Simulation summary

crystal & symmetry & functional & average distance from I to its 10 nearest neighbors [Å] & average distance from Br to its 10 nearest neighbors [Å] \\
\hline
Pb2Sb2O4IBr & Pm & HSE06 & 3.675 & 3.571 \\